When the etch step (*Ge)2(*GeCl)SiCl + HCl(g) → (*Ge)(*GeCl)SiCl2 + *GeH (HCl breaking the Si-Ge back bond; Ge in place of three of the site's Si neighbours) on dimerized Si(100)-(2×1) with one terminal Si-Cl bond per dimer atom (1.18 nm² cell) is calculated with r2SCAN+rVV10, the μ⊥(TS) − μ⊥(initial surface) per cell, positive toward the vacuum is -0.05 e Å, the Hirshfeld charge on the reacting Ge atom at the transition state is 0.05 e, the Hirshfeld charge on the reacting Si atom at the transition state is 0.16 e, the Hirshfeld charge on the reacting Cl atom at the transition state is -0.15 e, the Hirshfeld charge on the reacting H atom at the transition state is -0.04 e and the Δμz per cell (surface with adsorbed products − initial surface, z pointing out of the surface) is 0.00 e Å. We ran r2SCAN+rVV10 on the reaction O-SiH2(NEt2)* + OH → O-SiH(NEt2)* + H2O (hydrogen abstraction by a radical; following O-H* + SiH2(NEt2)2 → O-SiH2(NEt2)* + HNEt2; the grafted Si is bonded to one O of the surface) on α-cristobalite SiO2(101) with 4.9 single silanols per nm² (1.63 nm² cell) and found that its change in slab dipole per cell along the outward normal from before to after the step, once any volatile product has left is -0.04 e Å.